Formula & Symmetry & System & Theory & Remark & Result \\
\hline
Li$_{2}$PdSe$_{2}$ & Immm, #71 & - & DFT-PBE & doubtful & static dielectric constant 22.1 \\
BaSr2Ge3O9 & P4/mmm & +4.5% biaxial strain in the (110) plane, other dimensions held & rigid-ion Morse (force field) & - & energy relative to the unstrained cell 60.67 meV/atom; mean in-plane stress, positive in tension 16.83 GPa \\
MgHg$_{3}$ZnTe$_{5}$ & Cm, #8 & - & HSE06@PBE & - & calculated band gap 0.89 eV \\
TaRuRhCo & Pmmm & at 2.5 GPa & WC & - & calculated band gap 0.00 eV \\